Calculated properties

r2SCAN+rVV10 predicts that monoclinic BaSbBr (P2₁/m, #11) has an interband ε_2 at 0.5 eV of 12, an interband ε_2 at 0.75 eV of 14, an interband ε_2 at 1 eV of 13, an interband ε_2 at 1.25 eV of 11, an interband ε_2 at 1.5 eV of 11 and an interband ε_2 at 2 eV of 13.
HSE06 gives NaCuCo2F8 (Cmmm) a maximum absolute local magnetic moment on Co (atomic-sphere integration) of 2.97 μB, a maximum absolute local magnetic moment on Cu (atomic-sphere integration) of 0.82 μB and a maximum absolute local magnetic moment on F (atomic-sphere integration) of 0.13 μB.